Computed values

- Ba2GaHP4O14 in P-1: r2SCAN (remark: has imaginary modes) high-frequency dielectric constant ε∞ 2.79, optical refractive index 1.67, birefringence Δn 0.042, sub-bandgap reflectance 0.063, high-frequency polarizability α∞ 24.8 Å³ per formula unit, highest polar LO phonon frequency 1456 cm⁻¹
- BaF₇Ta in Pa3̄: r2SCAN high-frequency dielectric constant ε∞ 2.51, ionic contribution to the dielectric constant 7.49, optical refractive index 1.59, birefringence Δn 0.000, sub-bandgap reflectance 0.051, high-frequency polarizability α∞ 9.73 Å³ per formula unit
- FeSi-type RuSi: HSE06 high-frequency dielectric constant ε∞ 19.8, optical refractive index 4.46, birefringence Δn 0.000, sub-bandgap reflectance 0.401, high-frequency polarizability α∞ 5.36 Å³ per formula unit
- Cu3VTe2S2 in Cmm2: HSE06 high-frequency dielectric constant ε∞ 7.56, optical refractive index 2.75, birefringence Δn 0.297, sub-bandgap reflectance 0.218, high-frequency polarizability α∞ 29.4 Å³ per formula unit